Simulation summary

## CeScS$_{3}$ [Pnma, #62]
r²SCAN results
mean atoms-in-molecules (AIM) charge on Ce: 1.93 e
mean atoms-in-molecules (AIM) charge on Sc: 1.87 e
mean atoms-in-molecules (AIM) charge on S: -1.27 e

## Yb$_{5}$Re$_{2}$O$_{12}$ [C2/m, #12]
r²SCAN results
mean atoms-in-molecules (AIM) charge on Yb: 2.10 e
mean atoms-in-molecules (AIM) charge on Re: 2.41 e
mean atoms-in-molecules (AIM) charge on O: -1.27 e